First-principles data

Within RPBE at r2SCAN's lattice, the Mg–Cl complex (Mg_Si–Cl_C) in 4H-SiC (space group P6₃mc) (4H, q = -1, C1 defect symmetry) is found to have a mean distance from Mg to 3 C neighbours (for the defect's Mg) of 2.023 Å.